DFT results

Cu$_2$Pt$_4$Ir$_3$ (No. 139) by r²SCAN+rVV10 → ΔH$_f$ -0.1 eV atom⁻¹
AsSeI (No. 156) by r2SCAN → ΔH$_f$ -0.1 eV atom⁻¹